Crystal; Space group; Functional; Remark; Highest zone-center phonon [cm-1]
LaCuRhGe₂ (lanthanum copper rhodium germanide); #119; PBEsol; without LO-TO splitting; 231
Pt₂B (platinum boride); #70; PET-MAD-S 1.6 (machine-learned potential); without LO-TO splitting; 527
Sr-Mg-Pt-Sn compound SrMgPt₂Sn; #119; PBEsol; without LO-TO splitting; 264
Ni-Ag-Al compound NiAg₂Al₅; #160; EAM (force field); without LO-TO splitting; 290
Hf-Pt-Ni-Zn compound HfPtNiZn; #119; PET-OMat-S (machine-learned potential); without LO-TO splitting; 190
Co2ZrGe2; I4/mmm; MACE-MPA-0 (machine-learned potential); without LO-TO splitting; 294
Ti₂NbSi₆ (titanium niobium silicide); #21; MACE-MPA-0 (machine-learned potential); without LO-TO splitting; 397
Mg-Ti-Ga compound MgTi₂Ga₂; #127; PET-MAD-S 1.6 (machine-learned potential); without LO-TO splitting; 295